Computed values

dried a-SiO₂ slab with a free OH coverage of 1.4 nm⁻² and strained Si exposed at the surface, O atom (bonded to C, and to Si of the surface) of intact adsorbed MeCHO, 0.69 nm⁻² coverage
functional: PBEsol ΔSCF on r2SCAN+rVV10 geometries
remark: its lab check passed, but had no case like this; one small patch, and a learned potential made the glass; the surface is metastable, as it has a lower form; at best metastable, as a reacted form is lower; less sure, as electrons probably drifted into a level that the hole pulls down
core-level O 1s binding energy (from the vacuum level of the adsorbate-free surface, calibrated to one measured line): 540.64 eV
core-level O 1s binding-energy shift (relative to the substrate's own line): 2.46 eV

bare α-Al2O3(0001), surface O atom (bonded to 2 Al, and to B of the adsorbate; 0.4 Å above the adsorbate-free surface's top heavy atom) beside intact adsorbed BCl3, coverage 0.73 per nm²
functional: PBEsol ΔSCF on r2SCAN+rVV10 geometries
remark: its lab check passed, but had no case like this; at best metastable, as a reacted form is lower; a bond of the surface opens
core-level O 1s binding energy (from the vacuum level of the adsorbate-free surface, calibrated to one measured line): 537.56 eV
core-level O 1s binding-energy shift (relative to the substrate's own line): 2.10 eV

hydroxyl-covered monoclinic HfO₂(1̄11) with OH densities of 2.3 nm⁻² (terminal) and 2.3 nm⁻² (bridging), O atom (bonded to C, and to Hf of the surface; O-C 1.17 Å, O-surface Hf 2.49 Å; one of 2 alike) of intact adsorbed W(CO)6, 0.76 nm⁻² coverage
functional: r2SCAN ΔSCF on r2SCAN+rVV10 geometries
remark: its lab check passed, but had no case like this; a bond of the surface opens
core-level O 1s binding energy (from the vacuum level of the adsorbate-free surface, calibrated to one measured line): 538.14 eV
core-level O 1s binding-energy shift (relative to the substrate's own line): 2.94 eV
initial-state part of the O 1s shift (relative to the substrate's own line): 2.57 eV
final-state (screening) part of the O 1s shift (relative to the substrate's own line): 0.37 eV